{"compound": "Sn3Si2C3", "space_group": "Amm2", "method": "DFT-PBE", "atomic volume [Å³/atom]": 18.5}
{"compound": "HfCo6Si2Ge4", "space_group": "P-6m2", "method": "DFT (LDA)", "atomic volume [Å³/atom]": 12.1}
{"compound": "Pb2BiTaO6", "space_group": "Amm2", "method": "DFT-PBEsol", "calculated smallest valence-to-conduction band gap at the same k-point [eV]": 1.785}
{"compound": "Ga4As3Bi", "space_group": "Pmm2", "system": "+1.5% (001) biaxial strain, out-of-plane dimension fixed", "method": "DFT-r2SCAN", "nearest-neighbor distance averaged over all atoms [Å]": 2.517, "minimum distance from As to its nearest neighbors [Å]": 2.467, "maximum first-shell As–neighbour separation r_max [Å]": 2.518}